Simulation summary

We ran r²SCAN+rVV10 on the band of the rock of CH3 bonded to C (mixed with the wag of CH2 bonded to C and Zn; the 2nd highest in wavenumber of 4 such; 2 modes per cell) at the reacting site after the step ZnEt2 → ZnEt* + Et* on p(2×2)-O on Ru(0001) at a quarter monolayer in hcp hollows (cell area 1.0 nm²) (remark: the product may have lower forms) and found that its contribution of the assigned motion to the band is 39 %.

When the band of the rock of CH3 bonded to Si (mixed with the antisymmetric Si-C stretch of CH3 bonded to Si; the 2nd highest in wavenumber of 3 such; 2 modes per cell) at the reacting site before the step O-SiMe3* + AlMe2(OiPr) → O-AlMe(OiPr)* + SiMe4 (earlier: SiMe3(NMe2) binds at O-H and loses NMe2 as HNMe2) on alpha-cristobalite SiO2 (101) surface carrying 4.9 × 10¹⁴ single silanols/cm² (cell area 1.6 nm²) is calculated with r²SCAN+rVV10, the contribution of the assigned motion to the band is 58 %.

When the band of the rock of CH3 bonded to C (mixed with the rock of CH2 bonded to C and N; the lower in wavenumber of 2 such; 2 modes per cell) at the reacting site after the step N-H* + Hf(NEtMe)4 → N-Hf(NEtMe)3* + HNEtMe on AlN(10-10), with one NH2 on each top Al and one H on each top N (0.9 nm² cell) is calculated with r²SCAN+rVV10 (remark: noisy force constants; the product may have lower forms), the contribution of the assigned motion to the band is 47 %.

When the band of the bend of CH bonded to two C and Mo (mixed with the bend of CH bonded to two C and two Mo; the 3rd highest in wavenumber of 6 such; 2 modes per cell) at the reacting site after the step aniline → NHPh* + H* (aniline dissociates at a bond to H) on bare Mo(110) surface (cell area 1.1 nm²) is calculated with r²SCAN+rVV10 (remark: the product may have lower forms), the contribution of the assigned motion to the band is 49 %.

When the band of the skeletal bend at C bonded to two C and O (mixed with the rock of CH3 bonded to C; the 3rd highest in wavenumber of 4 such; 2 modes per cell) at the reacting site after the step Si-H* + Ir(acac)3 → Si-Ir(acac)2* + Hacac on Si(100)-(2×1), with one H on each dimer atom (1.2 nm² cell) is calculated with r²SCAN+rVV10 (remark: the product may have lower forms), the contribution of the assigned motion to the band is 59 %.

We ran r²SCAN+rVV10 on the band of the symmetric Si-C stretch of CH3 bonded to Si (mixed with the Al-O stretch of O bonded to three Al and Si; one mode per cell) at the reacting site after the step SiMe3Cl → SiMe3* + Cl* on pristine α-Al2O3(0001) (cell area 1.4 nm²) (remark: other bonds also changed, which the equation doesn't show; the product may have lower forms; less sure, as it couples to atoms that were held) and found that its contribution of the assigned motion to the band is 52 %.

When the band of the Hf-O stretch of OH bonded to two Hf (mixed with the bend of OH bonded to two Hf; the higher in wavenumber of 2 such; one mode per cell) at the reacting site before the step O-H* + O-Hf(OH)3* → (O)2Hf(OH)2* + H2O (earlier: HfCl4 binds at O-H and loses Cl as HCl, then H2O replaces the grafted group's Cl with OH, releasing HCl (three times)) on hydroxylated (-111) surface of monoclinic HfO2 with 2.3 terminal OH/nm² and 2.3 bridging OH/nm² (cell area 1.3 nm²) is calculated with r²SCAN+rVV10 (remark: less sure, as it couples to atoms that were held), the contribution of the assigned motion to the band is 56 %.

When the band of the bend of CH bonded to two C and Rh (mixed with the C-C stretch of CH bonded to two C and Rh; the 3rd highest in wavenumber of 6 such; 2 modes per cell) at the reacting site before the step C5H5* + H* → CpH (earlier: CpH dissociates at a bond to H) on bare Rh(111) surface (cell area 1.0 nm²) is calculated with r²SCAN+rVV10, the contribution of the assigned motion to the band is 76 %.